Computed values

When a (10-10)-oriented surface of hexagonal indium metal (In) (space group P6<sub>3</sub>/mmc, #194) (5.8 Å thick film) is calculated with DFT-PBE (remark: doubtful: it includes the strain energy of another functional's geometry), the surface energy σ is 0.3 J m⁻². Measurements on In (I4/mmm) find a mean surface energy of 0.63 J/m² (generally measured just below melting point). When a (101)-oriented surface of tetragonal strontium iron arsenide (SrFe<sub>2</sub>As<sub>2</sub>) (space group I4/mmm, #139) (3.7 Å thick film) is calculated with DFT-PBEsol, the surface energy σ is 1.3 J m⁻². We ran MACE-MPA-0 (machine-learned potential) on hexagonal trisodium bismuthide (0001) (space group P6<sub>3</sub>/mmc, #194) (14.4 Å thick film) and found that its surface energy σ is 0.2 J m⁻². When a (010)-oriented surface of orthorhombic hafnium(IV) oxide (HfO<sub>2</sub>) (space group P2<sub>1</sub>2<sub>1</sub>2, #18) (10.3 Å thick film) is calculated with optB88-vdW, the surface energy σ is 3.1 J m⁻². When the (001) surface of rock-salt InN (space group Fm-3m) (7.1 Å film) is calculated with PW91 (remark: doubtful: it includes the strain energy of another functional's geometry), the surface energy σ is 0.7 J m⁻². We ran PET-OMat-S (machine-learned potential) on trigonal Si<sub>2</sub>CGe (11-20) (space group P3m1, #156) (5.2 Å thick film) and found that its surface energy σ is 1.0 J m⁻². We ran DFT-r2SCAN on orthorhombic Ta<sub>2</sub>NbGe<sub>4</sub>Si<sub>2</sub> (001) (space group C222, #21) (20.0 Å thick film) and found that its surface energy σ is 1.9 J m⁻². When monoclinic Ru<sub>2</sub>GeSi (001) (space group P2<sub>1</sub>, #4) (4.8 Å thick film) is calculated with DFT (LDA) (remark: doubtful: it includes the strain energy of another functional's geometry), the surface energy σ is 2.5 J m⁻². We ran DFT-r2SCAN on tetragonal VTaC<sub>2</sub> (110) (space group P4/mmm, #123) (10.9 Å thick film) and found that its surface energy σ is 1.5 J m⁻². We ran DFT-PBEsol on the (101) surface of CuO (space group P42/mmc) (7.6 Å film) and found that its surface energy σ is 0.8 J m⁻². We ran DFT-r2SCAN on cubic Co<sub>2</sub>FeSi (110) (space group Fm-3m, #225) (5.9 Å thick film) (remark: doubtful: it includes the strain energy of another functional's geometry) and found that its surface energy σ is 2.4 J m⁻². We ran DFT-PBE on the (110) surface of B2 ScAg (space group Pm-3m) (9.6 Å film) (remark: doubtful: it includes the strain energy of another functional's geometry) and found that its surface energy σ is 1.1 J m⁻². When the (11-20) surface of CdZnSe2 (space group P3m1) (6.2 Å film) is calculated with PET-MAD-S 1.6 (machine-learned potential), the surface energy σ is 0.4 J m⁻². We ran r2SCAN+D3(BJ) on the (11-20) surface of 2H-CuInO2 (space group P63/mmc) (5.0 Å film) (remark: doubtful: it includes the strain energy of another functional's geometry) and found that its surface energy σ is 1.3 J m⁻². When the (001) surface of LuNi4As2 (space group P42/mnm) (5.6 Å film) is calculated with SevenNet-0 (machine-learned potential), the surface energy σ is 1.5 J m⁻². We ran DFT-PBEsol on rhombohedral InAlO<sub>3</sub> (11-20) (space group R3c, #161) (5.2 Å thick film) and found that its surface energy σ is 1.3 J m⁻².